DFT results

Q: What does r2SCAN+rVV10 give for a cubic TiN(100)/tetragonal FeF2(110) stack?
A: The shortest interfacial contact distance is 2.04 Å and the interfacial dipole is -1.87 eV.

Q: What does r2SCAN+rVV10 give for C2/m NbAs2(20-1) on Fm-3m Xe(111), fit 3 (remark: this method failed a lab check: work of separation)?
A: The work of interfacial separation is 0.185 J/m2.

Q: What does r2SCAN+rVV10 give for the NaF(001)–Au(111) interface (remark: this method failed a lab check: a work of adhesion's change between two substrates)?
A: The work of separation (WoS) is 0.390 J/m2, the metal–substrate work of adhesion W_a (not exceeding 2σ_metal) is 0.395 J/m2 and the contact angle is 133 deg.

Task: estimate the r2SCAN+rVV10 result for a fcc Ag(100)/monoclinic Ba2ZnO3(001) stack.
Answer: shortest interfacial contact distance 2.43 Å and interfacial dipole 1.78 eV

Q: What does r2SCAN+rVV10 with HSE06 band edges give for orthorhombic Zn2SnO4(101) [spinel (111)] contacted by trigonal ZrTe2(0001) (remark: this method failed a lab check: a barrier's change between two metals on one substrate)?
A: The Schottky barrier height for electrons is 1.74 eV and the Schottky barrier height for holes is 1.07 eV.

Task: estimate the r²SCAN result for the (113) surface of Co6GaGe (P4/mmm).
Answer: surface energy per unit area 2.03 J/m2

Q: What does r2SCAN+rVV10 give for a cubic CdSe(100)/orthorhombic Ba2PdF6(100) stack?
A: The work of interfacial separation is 0.916 J/m2, the shortest interfacial contact distance is 2.26 Å and the interfacial dipole is 0.0541 eV.

Q: What does r2SCAN+rVV10 give for a cubic ScPd3(110)/perovskite PrScO3(100) stack (remark: this method failed a lab check: work of separation)?
A: The work of interfacial separation is 2.30 J/m2.